Calculated properties

MnBi, (10-10) film, about 11 Å thick by DFT-PBEsol => total magnetic moment per atom 1.80 μB/atom
FeCo₄ [I4/mmm, no. 139], (110) slab, 3.5 Å slab by DFT-PBEsol => total magnetic moment per atom 2.01 μB/atom
ReAg₂Cl₆ [R3̄, no. 148], 2D slab, thickness 1 layer by DFT (LDA) => total magnetic moment per atom 0.33 μB/atom
Co4Pd3, (100) film, about 10 Å thick ({211} on the underlying cubic axes), with Ir for the outermost Pd by DFT-PBEsol => total magnetic moment per atom 1.20 μB/atom
Ru₂CoNiAl₂ [P2/m, no. 10] by LAK => total magnetic moment per atom 0.37 μB/atom
FeCoB [Ima2, no. 46], (010) slab, 5.0 Å slab by DFT-PBEsol => total magnetic moment per atom 1.07 μB/atom
BaMnGe [P4/nmm, no. 129] by DFT (r2SCAN) (remark: doubtful: this method may have relaxed the cell to another structure than the given one) => total magnetic moment per atom 0.82 μB/atom
Pd5Ni [P-3m1], (10-10) surface, 4.8 Å film by DFT-PBE => total magnetic moment per atom 0.31 μB/atom
AgTiGe [P6̄2m, no. 189] by DFT-PBE => total magnetic moment per atom 0.18 μB/atom
CdI2-type cobalt dioxide, 2D slab, thickness 1 layer by vdW-DF-cx => total magnetic moment per atom 0.29 μB/atom
TaVTe₄Se₄ [P2, no. 3] by DFT-PBE => total magnetic moment per atom 0.05 μB/atom
ordered CoGa₀.₅Al₀.₅, (110) surface slab, approximately 8 Å thick, with Zn on the outermost Al sites by DFT-PBE => total magnetic moment per atom 0.10 μB/atom
FeNi [R3̄m, no. 166], (112̄0) slab, 5.0 Å slab by DFT-PBE => total magnetic moment per atom 1.75 μB/atom
β-manganese monoboride, (001) slab, 6.1 Å slab by DFT (LDA) => total magnetic moment per atom 0.84 μB/atom
RuCoGeSi [P2₁, no. 4], (100) slab, 13.9 Å slab by DFT (LDA) => total magnetic moment per atom 0.06 μB/atom
VNbO₄ [Imm2, no. 44] by DFT (r2SCAN) => total magnetic moment per atom 0.33 μB/atom